Simulation summary

Calculations on a Ga atom (bonded to 4 O; 3.30 Å from the defect) (the lower in coupling of 2 such) at an O vacancy (charge 0; the missing O was bonded to 1 Ga and 3 Zn; nearest metals Zn at 1.5 Å, Ga at 1.7 Å, Zn at 1.8 Å, Zn at 2.5 Å and Ga at 3.3 Å) in amorphous Ga-Zn mixed oxide with a molar Ga-to-Zn ratio of 1:1 with DFT (r2SCAN) (remark: such values missed their lab check; a learned potential made the glass) yield a quadrupole coupling C_Q of ⁷¹Ga of -20.0 MHz and a field-gradient asymmetry η of 0.32.